Calculated properties

orthorhombic Pd1 S1 Te1 in Pca21, No. 29 by PBEsol -> E_form -0.29 eV atom⁻¹
tetragonal Ge1 Te1 Th1 in I4/mmm, No. 139 by rev-vdW-DF2 (remark: doubtful: it includes the strain energy of another functional's geometry) -> E_form -1.05 eV atom⁻¹
rhombohedral ordered GaP0.5Sb0.5 (11-20) surface in R-3m, No. 166, 3.7 Å thin film by PBE -> surface energy γ 0.37 J m-2
tetragonal Ge3 Si2 Sn1 (100) surface in I-4m2, No. 119, 6.1 Å slab, dangling bonds saturated with H by PBE0@PBE -> CBM depth below vacuum 2.80 eV